Calculated properties

PBEsol run on Ir₂BC (space group P6̄m2) finished: formation energy from the elements = 0.47 eV/atom
r²SCAN run on La₆Sn₃O₂ (space group I4/mmm) finished: formation energy from the elements = -1.74 eV/atom
r²SCAN run on Sn₄GeSi₃ (space group P3m1) finished: formation energy from the elements = 0.24 eV/atom
r²SCAN run on AcAgSeO6 (space group P312) finished: formation energy from the elements = -1.36 eV/atom
PBEsol run on Sn4PbMgSe6 (space group C2/m) finished: formation energy from the elements = -0.57 eV/atom
SG4 run on MgHfZnCd (space group Cm) (remark: doubtful: it includes the strain energy of another functional's geometry) finished: formation energy from the elements = -0.09 eV/atom
BLYP run on CoPt₂Zn (space group P4mm) (remark: doubtful: it includes the strain energy of another functional's geometry) finished: formation energy from the elements = -0.06 eV/atom
PBEsol run on RhNiCuAl (space group Pmmm) finished: formation energy from the elements = -0.46 eV/atom
PBEsol run on BaAuGa₂ (space group Cmcm) finished: formation energy from the elements = -0.56 eV/atom
PET-OMat-S (machine-learned potential) run on Na2LiCa6N3Se3 (space group C2/m) finished: formation energy from the elements = -1.12 eV/atom
SevenNet-0 (machine-learned potential) run on CaZrN₂ (space group R3̄m) finished: formation energy from the elements = -1.51 eV/atom
r²SCAN run on gadolinium pyrosilicate (Gd₂Si₂O₇) (space group C2/m) finished: formation energy from the elements = -3.48 eV/atom